## zinc-blende GaAs, H–vacancy complex (H_{i}–V_{As}), charge +2, atom: Ga with 1 H at 1.61 Å and 3 As at 2.46 Å, 1.6 Å from the defect
DFT-r2SCAN results
ground-state Bader charge of Ga: 0.74 e
Δq_Bader(Ga) relative to the pristine bulk: 0.07 e

## wurtzite GaN (P63mc), F-for-N substitution (FN), charge state +2
DFT-r2SCAN results
average Bader charge of 3 Ga atoms 2.2 Å from the defect center: 1.62 e
Bader effective charge of an individual Ga atom at a distance of 2.3 Å from the defect center: 1.61 e
average Bader charge of 12 N atoms 3.2 Å from the defect center: -1.60 e

## beta-Ga2O3, F–C complex (FO–CO), charge -1, on the O site with 4 Ga at 1.87 to 2.07 Å and the O site with 3 Ga at 1.84 to 1.94 Å, atom: Ga with 1 C at 1.93 Å, 4 O at 1.96 to 2.08 Å and 1 F at 2.36 Å, 1.9 Å from the defect
DFT-r2SCAN results
ground-state Bader charge of Ga: 1.77 e
Δq_Bader(Ga) relative to the pristine bulk: -0.23 e

## zinc-blende GaP (F-43m), O-for-P substitution (OP), charge +1, atom: Ga with 1 O at 2.02 Å and 3 P at 2.36 to 2.40 Å, 2.0 Å from the defect
DFT-r2SCAN results
ground-state Bader charge of Ga: 1.00 e
Δq_Bader(Ga) relative to the pristine bulk: 0.20 e

## amorphous InGaZnO4 surface with OH at an areal density of 6.9 nm⁻², surface Ga atom (bonded to 4 O, and to N of the adsorbate; 1.0 Å below the adsorbate-free surface's top heavy atom) beside the adsorbed product of the step O-H* + Hf(NMe2)4 → O-Hf(NMe2)3* + HNMe2, adsorbed at a surface density of 0.86 × 10¹⁴ per cm²
r²SCAN on r²SCAN+rVV10 geometries results
remark: one small patch, and a learned potential made the glass; the surface is metastable, as it has a lower form; the product may have lower forms
Bader charge on Ga in the ground state: 1.87 e
final-state Bader charge of Ga, including the core-hole charge: 2.23 e

## α-quartz SiO2, H–Ga complex (H_{i}–Ga_{Si}), charge 0, atom: Ga with 4 O at 1.77 to 1.99 Å, part of the defect
DFT-r2SCAN results
ground-state Bader charge of Ga: 1.99 e

## clean (0001)-oriented α-Al2O3 surface, Ga atom (in C4H10Ga; bonded to 2 C, and to 2 O of the surface) of reacted GaEt3 (split into C4H10Ga (on Al and O) and C2H5 (on Al)), adsorbed at a surface density of 0.73 × 10¹⁴ per cm²
r²SCAN on r²SCAN+rVV10 geometries results
remark: other products may be lower
Bader charge on Ga in the ground state: 1.57 e
final-state Bader charge of Ga, including the core-hole charge: 1.85 e
extra electrons in the adsorbate's Bader volumes with the core hole relative to the ground state (overestimate of charge transfer): 0.29

## ordered Hf0.5Zr0.5O2 (Pc), Ga–F complex (GaHf–FO), polar orthorhombic phase, Hf and Zr in alternate (001) planes, charge 0, on the O site with 2 Hf at 2.04 to 2.13 Å and 1 Zr at 2.17 Å, atom: Ga with 6 O at 1.91 to 2.44 Å and 1 F at 2.42 Å, part of the defect
DFT-r2SCAN results
ground-state Bader charge of Ga: 1.98 e